DFT results

tetragonal K2MgGeO4 (space group I-4, tetragonal) | AFQMC | cohesive energy 4.547 eV/atom
cubic K2PdH6 (space group Fm-3m, cubic), same cell size and shape as Rb2PdH6 | DFT (PBEsol) | static dielectric constant 7.6